Calculated properties

According to DFT-PBEsol, niobium subcarbide (P-3m1) has a cell length a of 3.108 Å and a unit-cell edge length c of 4.947 Å. In experiments on it, a = 3.128, c = 4.974 Å (Mo2C type, pseudohexagonal).

According to DFT-PBEsol, the (100) surface of SbSe3 (P4/mmm) (8.7 Å film) has a mean distance to the closest neighbouring atom of 2.660 Å, a slab thickness between the outermost nuclei of 5.924 Å and a minimum interatomic distance of 2.580 Å.